DFT results

PET-OMat-S (machine-learned potential) predicts that trigonal CoPtF<sub>6</sub> (space group P-31c) has a bulk modulus B<sub>0</sub> of 46 GPa.
DFT (r2SCAN) predicts that WIr2Al (space group P4/mmm) has a bulk modulus B<sub>0</sub> of 302 GPa.
GFN1-xTB (tight binding) gives monoclinic InGa<sub>5</sub>P<sub>2</sub>As<sub>4</sub> (space group Pm) a bulk modulus B<sub>0</sub> of 63 GPa.
PET-OMat-S (machine-learned potential) predicts that Ga4Al3N7 (space group Cm) has a bulk modulus B<sub>0</sub> of 178 GPa.
DFT (PBEsol) gives orthorhombic TiRu<sub>2</sub>Ni<sub>2</sub>Al<sub>3</sub> (space group Amm2) a bulk modulus B<sub>0</sub> of 198 GPa.
DFT (PBEsol) predicts that MnPt3Cu (space group Cmcm) (remark: not the ground state) has a bulk modulus B<sub>0</sub> of 224 GPa.
PET-OMat-S (machine-learned potential) gives trigonal BeHg<sub>2</sub>Te<sub>3</sub> (space group P3m1) a bulk modulus B<sub>0</sub> of 38 GPa.
DFT (r2SCAN) gives tetragonal FeCo<sub>2</sub>Pt<sub>5</sub>Ni<sub>2</sub> (space group P4/mmm) a bulk modulus B<sub>0</sub> of 230 GPa.
hybrid DFT (HSE06) gives VZn3Ga3 (space group R-3m) a bulk modulus B<sub>0</sub> of 100 GPa.
hybrid DFT (HSE06) predicts that monoclinic Rb<sub>2</sub>Li<sub>4</sub>Ac<sub>2</sub>BiSb<sub>3</sub> (space group Cm) has a bulk modulus B<sub>0</sub> of 25 GPa.
MACE-MPA-0 (machine-learned potential) gives triclinic ZnAl<sub>2</sub>SeTe<sub>3</sub> (space group P1) a bulk modulus B<sub>0</sub> of 35 GPa.
EAM (force field) gives monoclinic Co<sub>3</sub>Cu<sub>3</sub>Ni<sub>2</sub> (space group P2/m) a bulk modulus B<sub>0</sub> of 159 GPa.